When Mg3Zn2CdS3Se3 [Cm] is calculated with HSE06, the volumetric mass density is 3.771 g/cm^3, the mean nearest-neighbour (NN) spacing is 2.441 Å, the a is 15.07 Å, the unit-cell edge length b is 4.062 Å, the lattice parameter c is 9.671 Å and the angle β between the conventional lattice vectors a and c is 105.1 °.
When ordered Al$_{0.25}$In$_{0.25}$Ga$_{0.5}$P$_{0.75}$Sb$_{0.25}$ [#6] is calculated with r2SCAN, the volumetric mass density is 4.355 g/cm^3, the mean nearest-neighbour (NN) spacing is 2.430 Å, the a is 7.030 Å, the unit-cell edge length b is 4.055 Å, the lattice parameter c is 13.47 Å and the angle β between the conventional lattice vectors a and c is 99.97 °.
We ran HSE06 on Y$_{4}$CuAg$_{3}$Se$_{8}$ [#156] and found that its volumetric mass density is 5.552 g/cm^3, its mean nearest-neighbour (NN) spacing is 2.625 Å, its a is 8.353 Å, its lattice parameter c is 6.805 Å, its avg. distance from Cu to its 4 NNs is 2.520 Å and its avg. distance from Ag to its 4 NNs is 2.679 Å.
We ran r²SCAN+rVV10 on CuAgMoTe$_{4}$ [#16] and found that its volumetric mass density is 6.144 g/cm^3, its mean nearest-neighbour (NN) spacing is 2.586 Å, its avg. distance from Cu to its 6 NNs is 2.667 Å and its avg. distance from Ag to its 6 NNs is 2.834 Å.
We ran r2SCAN on ordered Sn$_{0.75}$Si$_{0.25}$O$_{2}$ [#115] and found that its volumetric mass density is 2.804 g/cm^3, its mean nearest-neighbour (NN) spacing is 1.783 Å, its a is 5.943 Å, its lattice parameter c is 8.589 Å, its avg. distance from Si to its 4 NNs is 1.618 Å and its avg. distance from Sn to its 4 NNs is 1.908 Å.
When Cd4As7P [P1] is calculated with HSE06, the volumetric mass density is 5.145 g/cm^3, the mean nearest-neighbour (NN) spacing is 2.454 Å, the a is 5.534 Å, the unit-cell edge length b is 5.669 Å, the lattice parameter c is 10.34 Å and the avg. distance from P to its 2 NNs is 2.317 Å.
We ran r2SCAN on Sr3CaFePtO8 [Amm2] and found that its volumetric mass density is 6.056 g/cm^3, its mean nearest-neighbour (NN) spacing is 2.083 Å, its a is 5.526 Å, its unit-cell edge length b is 5.483 Å, its lattice parameter c is 12.34 Å and its avg. distance from Sr to its 9 NNs is 2.673 Å.
When Cu$_{2}$Au$_{7}$ [#162] is calculated with r2SCAN, the volumetric mass density is 16.93 g/cm^3, the mean nearest-neighbour (NN) spacing is 2.750 Å, the a is 4.988 Å, the lattice parameter c is 6.857 Å and the avg. distance from Cu to its 12 NNs is 2.813 Å.
We ran r2SCAN on Mg$_{2}$Sc$_{2}$Pd$_{5}$Pt$_{7}$ [#121] and found that its volumetric mass density is 13.68 g/cm^3, its mean nearest-neighbour (NN) spacing is 2.782 Å, its a is 5.608 Å, its lattice parameter c is 15.71 Å, its avg. distance from Pd to its 12 NNs is 2.794 Å and its avg. distance from Pt to its 12 NNs is 2.796 Å.
When Y$_{4}$Zn$_{3}$Ga [#166] is calculated with r2SCAN, the volumetric mass density is 5.684 g/cm^3, the mean nearest-neighbour (NN) spacing is 3.062 Å, the a is 5.041 Å, the lattice parameter c is 24.75 Å and the avg. distance from Y to its 8 NNs is 3.089 Å.
When Pd$_{3}$NiGe$_{8}$ [#5] is calculated with r2SCAN, the volumetric mass density is 7.918 g/cm^3, the mean nearest-neighbour (NN) spacing is 2.541 Å, the a is 5.935 Å, the unit-cell edge length b is 11.43 Å, the lattice parameter c is 5.927 Å and the angle β between the conventional lattice vectors a and c is 90.01 °.
We ran r2SCAN on Ta4NbFe [C2/m] and found that its volumetric mass density is 14.38 g/cm^3, its mean nearest-neighbour (NN) spacing is 2.734 Å, its a is 10.32 Å, its unit-cell edge length b is 3.235 Å, its lattice parameter c is 6.372 Å and its angle β between the conventional lattice vectors a and c is 108.7 °.